rev-vdW-DF2 run on Rh(EtCp)(chd) adsorbed on Rh(100), chd: 1,3-cyclohexadiene finished: adsorption zero-point energy difference, adsorbed minus free state = -0.12 eV, net QTAIM charge on the adsorbate = 0.11 e, adsorption-induced work function shift Δφ for a surface area of 1.82 nm² per adsorbate = -1.44 eV, highest unscaled harmonic adsorbate frequency ω_max = 3118 cm⁻¹
rev-vdW-DF2 run on HCl adsorbed on Al/Ru-terminated RuAl(110) finished: adsorption zero-point energy difference, adsorbed minus free state = 0.04 eV, net QTAIM charge on the adsorbate = 0.02 e, adsorption-induced work function shift Δφ for a surface area of 1.01 nm² per adsorbate = -0.42 eV, highest unscaled harmonic adsorbate frequency ω_max = 2694 cm⁻¹
rev-vdW-DF2 run on atomic I adsorbed on Al-terminated D023-ZrAl3(110) finished: adsorption zero-point energy difference, adsorbed minus free state = 0.01 eV, net QTAIM charge on the adsorbate = -0.73 e, adsorption-induced work function shift Δφ for a surface area of 1.47 nm² per adsorbate = 0.10 eV, highest unscaled harmonic adsorbate frequency ω_max = 108 cm⁻¹
rev-vdW-DF2 run on Cu(acac)2 adsorbed on Al/Cu-terminated η2-CuAl(001) (axes b < c < a), acac: acetylacetonate finished: adsorption zero-point energy difference, adsorbed minus free state = -0.05 eV, net QTAIM charge on the adsorbate = -1.90 e, adsorption-induced work function shift Δφ for a surface area of 1.48 nm² per adsorbate = -0.83 eV, highest unscaled harmonic adsorbate frequency ω_max = 3103 cm⁻¹